First-principles data

* AgLuSi in P-62m, #189: WC mean density of states in a window of roughly ±0.2 eV centred on E_F 0.152 states/eV per atom
* Ge2PtSr in R-3m, #166: vdW-DF3-opt1 mean density of states in a window of roughly ±0.2 eV centred on E_F 0.311 states/eV per atom, avg. Fermi velocity v_F 7.044 10⁵ m/s
* A15 AuV3, -0.75% biaxial strain in the (111) plane: AM05 mean density of states in a window of roughly ±0.2 eV centred on E_F 1.784 states/eV per atom
* As4ReRh3 in Pm, #6, +2% biaxial strain in the (001) plane, other dimensions held: HSEsol mean density of states in a window of roughly ±0.2 eV centred on E_F 0.383 states/eV per atom, strain-induced change in total energy 16.61 meV per atom, average of the two in-plane principal stresses (tension taken as positive) 8.443 GPa